Calculated properties

fcc-Ir(110) with post-deposition-annealed O, 8.0 atoms/nm² placed at random, arithmetic mean, n = 2 samples, simulation cell 125 Å² in area
functional: DFT (r2SCAN)
mean interatomic distance of bonded Ir–O pairs linking added atoms and substrate: 1.90 Å

amorphous mixed oxide of indium, gallium and zinc in the atomic proportions 1:3:6, O atom (bonded to 1 Ga and 3 Zn; 3.01 Å from the defect) at interstitial H (charge -1; as H on metal; nearest metals Zn at 1.6 Å, Zn at 1.7 Å, Ga at 2.3 Å, Zn at 2.8 Å and In at 3.1 Å)
functional: DFT (r2SCAN)
remark: such values missed their lab check; a learned potential made the glass; usually not the lowest form at this charge
C_Q(¹⁷O): 2.45 MHz
EFG asymmetry parameter η: 0.47

the first transition state in the aqueous cleavage of the Si-C bond of Si(OH)3-CH2Cl (a cluster model of a low-k film, as made or after a plasma) by HF2⁻, 3 further explicit waters, etchant at 1 mol/L, associative path; at this point: Si-F forms and H transfer
functional: ωB97M-V/SMD//B3LYP-D4
Wiberg bond index of the Si–C bond to the leaving group: 0.71
IAO charge on the central Si atom: 1.82 e
charge of the departing C atom in the intrinsic atomic orbital basis: -0.70 e
Si-F Wiberg bond order (forming bond): 0.22

the reaction MoOCl4* + H* → MoOCl3* + HCl* on Si-terminated tetragonal MoSi2(112)
functional: harmonic transition-state theory on optB88-vdW//rev-vdW-DF2
remark: the same calculation in rev-vdW-DF2 missed its lab check on barriers; the surface itself rearranges; further bonds break past the saddle
log10 of the site-normalized forward rate constant in s⁻¹ at unit coverages, 200 °C: -7.7
log10 of the site-normalized forward rate constant in s⁻¹ at unit coverages, 300 °C: -3.9
log10 of the site-normalized forward rate constant in s⁻¹ at unit coverages, 400 °C: -1.2
log10 of the site-normalized backward rate constant in s⁻¹ at unit coverages, 300 °C: -0.5